Calculated properties

crystal, system, theory, net Bader charge on the adsorbate [e], vacuum level shift on adsorption [eV]
pyridine adsorbed on bare hexagonal La2O3(0001), "undissociated, 0.83 molecules/nm²", r2SCAN+rVV10, 0.01, -0.46